Calculated properties

[PET-MAD-S 1.6 (machine-learned potential)] ZrOs2 (P63/mmc), -1.2% biaxial strain in the (0001) plane: strain energy E_s = 7.256 meV atom⁻¹, ⟨σ_∥⟩ (tension positive) = -5.888 GPa
[GGA-PBEsol] orthorhombic HfTaTi2O8 (No. 47) (remark: doubtful: the cells may be in different spin or electronic states, so their differences needn't come from the stated change): electronic DOS in a window of about ±0.4 eV centered on the Fermi energy = 0.434 states/eV per atom